## hexagonal Ge$_2$LaMn$_6$Sn$_4$ [#191], (10-11) slab, 4.1 Å thick film
r²SCAN results
remark: doubtful
work function: 4.23 eV

## GaLa$_6$Sb$_2$, (10-10) surface slab, ~15 Å thick, indexed on the ordered crystal's axes, outermost La replaced by Y
GGA-PBEsol results
work function: 3.04 eV

## orthorhombic NbPtSi [#62], (001) slab, 3.7 Å thick film
HSE12 results
work function: 4.29 eV

## orthorhombic HfSnZr [#62], (100) slab, 11.7 Å thick film
GGA-PBEsol results
work function: 3.76 eV